| Compound | Space group | Method | Energy of formation [eV per atom] |
|---|---|---|---|
| Hg6S5Se | P3m1, No. 156 | DFT (PBEsol) | -0.17 |
| BaCaGa4 | Pmmm, No. 47 | DFT (PBE) | -0.47 |